Simulation summary

According to HSE06 hybrid DFT, Co-site Cd in Co3Si (cobalt silicide) (#194) (1 in 18) has a density of states within about 0.4 eV of the Fermi level of 0.427 states/eV per atom.
According to r2SCAN meta-GGA, Ba6Se4S (C2/m) has a formation energy of -2.1 eV per atom.